Computed values

r²SCAN+rVV10 gives the Ni2Pt4Fe3 (100) surface (C2/m) (7.8 Å slab) (remark: doubtful) a spin polarization ratio near the Fermi energy of -47.25 %.
r²SCAN+rVV10 gives the Sn6Fe4Mg (001) surface (I-42m) (9.5 Å slab) (remark: doubtful) a spin polarization ratio near the Fermi energy of -41.76 %.
DFT-r2SCAN gives a neutral vacant molybdenum site in MoSrF6 (Fm-3m) (calculated in a cell of 32 atoms) (remark: doubtful: the run may have ended in a false, metastable or unconverged electronic or spin state) a spin polarization ratio near the Fermi energy of 99.99 %, a total magnetic moment per cell of 2 μ_B and a max. atomic spin moment ms of 0.843 μ_B.
DFT-HSE06 predicts that an iron atom occupying a rhodium lattice site (next to 12 Rh) in Rh7Ta (Fm-3m) (1 of 28 replaced) (remark: doubtful: the result may have an error that comes from the set-up or the analysis) has a spin polarization ratio near the Fermi energy of 12.41 % and a total magnetic moment per cell of 1.721 μ_B.
DFT-HSE06 gives the GaCoFe (100) surface (I4mm) (5.7 Å slab) (remark: doubtful) a spin polarization ratio near the Fermi energy of 3.82 %.
DFT-r2SCAN predicts that Si substituting for Ge (site 2 of 3) in HoCr6Ge6 (P6/mmm) (5.56% Si) has a spin polarization ratio near the Fermi energy of -10.67 %, a total magnetic moment per cell of 10.69 μ_B and a max. atomic spin moment ms of 3.861 μ_B.
DFT-HSE06 gives Ho2Fe6BC3 (P-6m2) a spin polarization ratio near the Fermi energy of -59.44 % and a max. atomic spin moment ms of 3.715 μ_B.
DFT-r2SCAN gives Mn4CrTi3 (P4/mmm) (remark: doubtful) a spin polarization ratio near the Fermi energy of -41.06 % and a max. atomic spin moment ms of 3.176 μ_B.
DFT-PBEsol gives CoFe5 (P4/mmm) a spin polarization ratio near the Fermi energy of 11.89 % and a max. atomic spin moment ms of 2.591 μ_B.
DFT-r2SCAN gives the ZnNi2Mn (110) surface (Fm-3m) (6.0 Å slab) (remark: doubtful) a spin polarization ratio near the Fermi energy of -34.85 %.
DFT-r2SCAN predicts that Ba2EuCu6Al3 (C2/m) has a spin polarization ratio near the Fermi energy of 41.06 %, a highest Γ-point phonon frequency of the simulation cell of 320.6 cm⁻¹, a max. atomic spin moment ms of 6.903 μ_B and an excess enthalpy over a mechanical mixture of R-3m BaCu2Al and R-3m EuCu2Al of 15.44 meV atom⁻¹.
DFT-HSE06 predicts that the TbB12 (001) surface (Fm-3m) (7.4 Å slab) (remark: doubtful: differences from other cells or methods may come from unequal k-meshes, smearings or other settings) has a spin polarization ratio near the Fermi energy of 29.66 %.
r²SCAN+D3(BJ)-ATM predicts that a niobium atom occupying a titanium lattice site in RuTi2Sr3O9 (Cmmm) (1 of 4 replaced) (remark: doubtful) has a spin polarization ratio near the Fermi energy of -73.81 %.
optPBE-vdW predicts that the GaCoRhFe (110) surface (F-43m) (4.1 Å slab) (remark: doubtful) has a spin polarization ratio near the Fermi energy of -48.11 %.
DFT-PBEsol predicts that the NiDySi2 (001) surface (Cmcm) (3.9 Å slab) (remark: not the ground state) has a spin polarization ratio near the Fermi energy of -61.72 % and a max. atomic spin moment ms of 4.670 μ_B.
DFT-r2SCAN predicts that Cd4FeOSe4 (I-4) has a spin polarization ratio near the Fermi energy of -95.14 % and a max. atomic spin moment ms of 3.437 μ_B.
DFT-r2SCAN predicts that a neutral H interstitial in MoRuIrO6 (P3m1) (36-atom cell) (remark: doubtful) has a spin polarization ratio near the Fermi energy of 10.57 % and a total magnetic moment per cell of 7.674 μ_B.
DFT-PBEsol predicts that the VZr2C (11-20) surface (P63/mmc) (8.0 Å slab) (remark: doubtful) has a spin polarization ratio near the Fermi energy of 4.62 %.
DFT-r2SCAN predicts that a rhenium atom occupying a ruthenium lattice site in RuO2 (P42/mnm) (1 of 8 replaced) has a spin polarization ratio near the Fermi energy of 3.88 %.
DFT-PBEsol gives the (001) surface of CmAs (Fm-3m) (11.6 Å film) (remark: doubtful) a spin polarization ratio near the Fermi energy of 20.47 %.
DFT-PBEsol gives Co3Si (I4/mmm) a spin polarization ratio near the Fermi energy of -65.56 % and a max. atomic spin moment ms of 1.447 μ_B.
DFT-r2SCAN gives V3Mn2O8 (C2/m) a spin polarization ratio near the Fermi energy of 98.32 % and a max. atomic spin moment ms of 4.226 μ_B.
DFT-PBEsol gives La2CoNiO6 (R-3) (remark: doubtful) a spin polarization ratio near the Fermi energy of -56.08 %.
DFT-r2SCAN gives the Ga4NiTi5 (110) surface (P4/mmm) (3.9 Å slab) a spin polarization ratio near the Fermi energy of 7.64 % and a max. atomic spin moment ms of 0.935 μ_B.